Computed values

We ran r²SCAN+rVV10 on a free-standing (010) film of 8 cation layers cut from polar orthorhombic (Pca21) HfO2 (polar axis c, with 2 × (O replaced by 2 F) on each face per 26 Å² cell) (remark: the same calculation in HSE06 missed its lab check; the k-mesh can miss a band edge) and found that its IP (bulk VBM, average of both sides) is 7.74 eV.
We ran transition-state theory on r²SCAN+rVV10 on the reaction Si-N + H2 → Si-H + H-N of one molecule with one Si-N bond in SiOCN glass (H atomic fraction 11%, model stoichiometry Si40O40N18C10H14) (for cleavage of one typical 1.73 Å bond between the Si under attack (bound to 2 O, 1 N, 1 C) and the departing N (bound to 3 Si, at 116° and 118° to that bond)) (remark: not checked against measurements; the glass is a bond-switching model; the attacked bond doesn't fully break; no tunnelling or back reaction) and found that its log₁₀(k_0/s⁻¹) at 900 °C, with the zero-point term absorbed into the prefactor k_0 is 8.8.